DFT results

r2SCAN predicts that LaY3Ga4 in P4/mmm has a spectral width of the indefinite-permittivity range of 0.00 eV and an absorptive part ε2 of the interband dielectric function averaged from 800 to 2500 nm of 28.

r2SCAN gives La2Ag7Al3 in P2/m a spectral width of the indefinite-permittivity range of 0.00 eV and an absorptive part ε2 of the interband dielectric function averaged from 800 to 2500 nm of 37.

r2SCAN predicts that Y4CuGa3 in P4/mmm has a spectral width of the indefinite-permittivity range of 0.00 eV and an absorptive part ε2 of the interband dielectric function averaged from 800 to 2500 nm of 24.

r2SCAN predicts that Sc5CuAg4 in P4/mmm has a spectral width of the indefinite-permittivity range of 0.00 eV and an absorptive part ε2 of the interband dielectric function averaged from 800 to 2500 nm of 17.

r2SCAN predicts that Mg4In3Sn2 in P-1 has a spectral width of the indefinite-permittivity range of 0.00 eV and an absorptive part ε2 of the interband dielectric function averaged from 800 to 2500 nm of 74.

r2SCAN predicts that NbPdAu in Pnma has a spectral width of the indefinite-permittivity range of 0.00 eV and an absorptive part ε2 of the interband dielectric function averaged from 800 to 2500 nm of 31.

r2SCAN predicts that Fe6CoGe in P4/mmm has a spectral width of the indefinite-permittivity range of 0.00 eV and an absorptive part ε2 of the interband dielectric function averaged from 800 to 2500 nm of 37.

r2SCAN predicts that Pd5PtAl6 in Immm has a spectral width of the indefinite-permittivity range of 0.00 eV and an absorptive part ε2 of the interband dielectric function averaged from 800 to 2500 nm of 5.8.